According to r²SCAN, Ba2SnS4 (space group P21/m) has an average distance d_avg from Sn to the 4 nearest atoms of 2.386 angstrom. According to r²SCAN, Au2Ag2In3Sn5 (space group Fmm2) has an average distance d_avg from Sn to the 4 nearest atoms of 2.888 angstrom. According to HSE06, Zn2SnGePAs3 (space group P1) has an average distance d_avg from Sn to the 4 nearest atoms of 2.582 angstrom. According to r²SCAN, Ba4Sn3GeO12 (space group No. 1) has an average distance d_avg from Sn to the 4 nearest atoms of 2.012 angstrom. According to r²SCAN, Si6CSn5 (space group C2) has an average distance d_avg from Sn to the 4 nearest atoms of 2.603 angstrom. According to rVV10, Al2Sn2Si2O11 (space group P-1) has an average distance d_avg from Sn to the 4 nearest atoms of 1.966 angstrom. At the r²SCAN level, Mg2Sn2PAs3 (space group No. 5) shows an average distance d_avg from Sn to the 4 nearest atoms of 2.594 angstrom. At the r²SCAN level, ordered Sn0.375Si0.625 (space group No. 8) shows an average distance d_avg from Sn to the 4 nearest atoms of 2.624 angstrom. According to r²SCAN, Cd2Sn2AsSb3 (space group C2) has an average distance d_avg from Sn to the 4 nearest atoms of 2.786 angstrom. According to HSE06, AlSn3C3N (space group Pm) has an average distance d_avg from Sn to the 4 nearest atoms of 2.145 angstrom. At the r²SCAN level, Sn2PbSi5 (space group No. 8) shows an average distance d_avg from Sn to the 4 nearest atoms of 2.635 angstrom and an average distance d_avg from Pb to the 4 nearest atoms of 2.684 angstrom. At the r²SCAN level, Si6CSn4Ge (space group No. 1) shows an average distance d_avg from Sn to the 4 nearest atoms of 2.590 angstrom.